Calculated properties

When the reaction [C4H10O2Si]H* + MoO2Cl2 → [C4H10O2Si]MoO2Cl* + HCl at a full inhibitor layer of butyltrihydroxysilane (bound by Si(nBu)(OH)3 + H* → SiC4H11O2* + H2O; 2.8 per nm²) on a-SiO2 (4.1 OH/nm²) (1.45 nm² surface unit cell) is calculated with r2SCAN+rVV10 (remark: one patch of a glass that a learned potential made; the slab has a lower form), the TS bond length of the reacting H–Cl pair is 1.38 Å, the TS bond length of the reacting Mo–O pair is 1.97 Å, the TS bond length of the reacting O–H pair is 1.48 Å and the TS bond length of the reacting Mo–Cl pair is 2.87 Å.